First-principles data

| crystal | symmetry | system | functional | remark | result |
|---|---|---|---|---|---|
| monoclinic Ga₅AlNSb₅ | #8 | - | GGA-PBE | - | mean distance from the N site to its 4 nearest neighbours 2.167 Å |
| monoclinic PtPd₃SiGe₃ | #6 | +2% equibiaxial strain in (001), other strain components zero | PET-MAD-S 1.6 (machine-learned potential) | - | energy relative to the unstrained cell 10.89 meV/atom; mean in-plane stress, positive in tension 5.216 GPa |
| Bi₃SbTe₆ | - | sheet, isotropic in-plane strain of +3% | PBE+D3(BJ) | doubtful | electron affinity 4.0 eV |
| cubic lead hafnate | - | - | GGA-PBE | - | lowest optical phonon at the zone centre (negative if imaginary) -103.8 cm⁻¹; mean electronic relative permittivity 6.564 |
| trigonal InGa₃Se₄ | #156 | -1.5% equibiaxial strain in (0001), other strain components zero | PBEsol+D3 | - | hole mass (harmonic mean over directions) 0.197 m_e; energy relative to the unstrained cell 4.527 meV/atom; mean in-plane stress, positive in tension -1.906 GPa |
| trigonal Hf₂SSe₂Te | #156 | P3m1 atomic arrangement with 20% mixed pairs | GGA-PBEsol | - | density of states within about 0.4 eV of the Fermi level 0.199 states/eV per atom |
| monoclinic Fe₂CoNi | #10 | - | r²SCAN | - | density of states within about 0.2 eV of the Fermi level 0.712 states/eV per atom; mean Fermi velocity 3.651 10⁵ m/s; spin polarisation near the Fermi level -61.87 %; largest spin moment on one atom 2.863 μB |
| α-Sr₃P₂O₈ | #166 | +0.8% biaxial strain parallel to (0001) | mBJ | - | hole mass (harmonic mean over directions) 2.442 m_e |